With rev-vdW-DF2, we obtain for free-standing 1T-SnS₂ monolayer with Zn replacing Sn beside a V_S (remark: not checked against measurements) a formation energy when neutral (from hcp Zn, α-Sn and α-S) of 1.23 eV.
Calculations on intralayer interstitial H in free-standing monolayer ZrSe₂ (1T phase) with r²SCAN+rVV10 (remark: depends on the cell's size; the same atoms are lower as another defect; not checked against measurements) yield a zero-charge defect formation energy, H₂ gas reservoir of 1.37 eV.
With hybrid DFT (HSE06), we obtain for phosphorus occupying one sulfur site in a single layer of 2H-WS₂ in vacuum with both in-plane lattice constants reduced by 2% (remark: depends on the cell's size; a lower bound, as the guest's own compounds aren't counted; not checked against measurements) a formation energy of the neutral defect under W-rich conditions, with P from black P of 0.93 eV and a formation energy of the neutral defect under S-rich conditions, with P from black P of 2.28 eV.
With hybrid DFT (HSE06), we obtain for Ru_B defect in a freestanding h-BN monolayer (remark: depends on the cell's size; a hybrid suits the metal reservoir poorly; not checked against measurements) a neutral formation energy E_f⁰ (hcp Ru, α-B references) of 7.29 eV.
Calculations on a Mo-site Nb next to a Te-site O in an unsupported 2H-MoTe₂ monolayer with r²SCAN+rVV10 (remark: not checked against measurements) yield a formation energy when neutral (from bcc Nb, O2 gas, bcc Mo and solid Te) of -2.79 eV.
With rev-vdW-DF2, we obtain for the F_S defect in freestanding single-layer 2H-MoS₂ at +2% biaxial strain (remark: not checked against measurements) a neutral formation energy from F₂ gas and α-S of -0.34 eV.
Calculations on As_Ga in free-standing monolayer GaS with r²SCAN+rVV10 (remark: not checked against measurements) yield an E_form of the neutral defect relative to elemental solid As and solid Ga of 2.81 eV.
With r²SCAN+rVV10, we obtain for substitutional Y–Se vacancy complex, with Y at the Mo site, in freestanding monolayer 2H-MoSe₂ (remark: not checked against measurements) a formation energy when neutral (from hcp Y, bcc Mo and solid Se) of 2.23 eV.